crystal, space group, system, functional, remark, result
cubic Co1 Si2, #225, "cleavage fracture on a (111) plane decorated with B_Si substitutional defects, fluorite (C1) structure, 2.05 B atoms/nm², i.e. 1 per 4 primitive cells of the cleavage plane, no net charge in the cell, fracture between atomic planes separated by 1.53 Å, both surfaces terminated by Si", DFT (r2SCAN), not checked against measurements, W_sep(with B) − W_sep(pure) per B atom for rigid cleavage 0.58 eV; maximum traction under rigid separation 31.2 GPa; relative shift of the maximum traction from the pure-crystal value 1.6 %
cubic N1 Ti1, #225, "cleavage fracture on a (100) plane decorated with B_N substitutional defects, areal density of B 2.79 per nm² (1 every 4 planar primitive cells), neutral cell, cut across a 2.12 Å interlayer gap, mixed Ti/N termination on each face", r²SCAN+rVV10 on r²SCAN geometries, not checked against measurements, "W_sep(with B) − W_sep(pure) per B atom for rigid cleavage 0.13 eV; maximum traction under rigid separation (estimated at the r2SCAN peak-traction opening) 33.3 GPa; relative change in peak traction compared with the pure crystal, estimated at the r2SCAN peak opening -2.0 %"